Computed values

When the bismuth chromium tin oxide BiCrSnO₆ in No. 102 is calculated with r2SCAN+U, the band gap pressure coefficient is 18.9 meV/GPa, the calculated derivative of the band gap with respect to ln V is -3.57 eV, the calculated rate of change of the minimum vertical gap with the natural logarithm of volume is -3.57 eV, the relative change in magnetic moment per unit volumetric strain, (dM/M)/(dV/V) is 0.19 and the hydrostatic bulk modulus is 188 GPa.
When intermetallic MgSn₄ in No. 14 is calculated with DFT (r2SCAN), the plasma frequency ω_p is 4.45 eV, the v_F,rms is 7.86 ×10⁵ m/s, the ρλ is 21.0 ×10⁻¹⁶ Ω m², the lowest plasma frequency ω_p is 3.08 eV, the maximum plasma frequency is 5.32 eV and the figure of merit ρλ along the optimal transport axis is 15.7 ×10⁻¹⁶ Ω m².
We ran r2SCAN+rVV10 on TlSnAsF₆ in No. 143 and found that its volume per atom is 17.4 A^3/atom.
When intermetallic Y₂PtIn₃ in No. 25 is calculated with DFT (r2SCAN), the formation energy from the elements is -0.77 eV/atom.
We ran DFT (r2SCAN) on LaIrBN in No. 129 and found that its B 2p PDOS per atom integrated over occupied states is 2.1, its occupied B 2p band center relative to the Fermi level is -4.84 eV, its N 2p PDOS per atom integrated over occupied states is 4.0 and its occupied N 2p band center relative to the Fermi level is -3.61 eV.
We ran r2SCAN+rVV10 on Ba2SnSbAs in P21/m and found that its shear modulus μ is 7.0 GPa, its E is 19.5 GPa, its Poisson coefficient is 0.39, its density is 5.11 g cm⁻³, its hydrostatic bulk modulus is 29.5 GPa and its universal anisotropy index A^U is 4.8.
We ran r2SCAN shifted to the HSE06 gap on quartz-type aluminium arsenate and found that its refractive index at 589 nm (E ⊥ c) is 1.60 and its refractive index n in the crystallographic c direction at λ = 589 nm is 1.61. When it is measured, the refractive index is 1.596 (alarsite, at 589 nm, in the basal plane) and the refractive index is 1.608 (alarsite, at 589 nm, along c).
When the potassium barium strontium iodide K₂BaSrI₆ in No. 146 is calculated with r2SCAN+rVV10, the main component V_zz of the EFG tensor at Ba is 1.74 ×10²¹ V/m², the asymmetry parameter of the electric field gradient at Ba is 0.00, the magnitude of the Ba quadrupole coupling constant is 9.92 MHz, the highest Ba NQR frequency is 4.96 MHz, the main component V_zz of the EFG tensor at Sr is 0.37 ×10²¹ V/m² and the asymmetry parameter of the electric field gradient at Sr is 0.00.